Calculated properties

missing O atom near the interface of SiO$_{2}$ with 4H-SiC(1$\bar{1}$00), interface 2, depth 4.6 Å into a-SiO$_{2}$, 2 silicon neighbors by r²SCAN (remark: one site in one model; not converged with the cell's size; the same calculation in HSE06 missed its lab check) => position of the +2/+1 charge transition level relative to the valence-band maximum of 4H-SiC 1.20 eV